At the DFT (PBE) level, MgCd5S3Te3 (Pm, No. 6) shows a shortest distance from Mg to its first shell of neighbours of 2.486 Å and a longest distance from Mg to its first shell of neighbours of 2.863 Å.
According to DFT (PBE), thortveitite-type Mg2As2O7 has a shortest distance from Mg to its first shell of neighbours of 2.071 Å and a longest distance from Mg to its first shell of neighbours of 2.225 Å.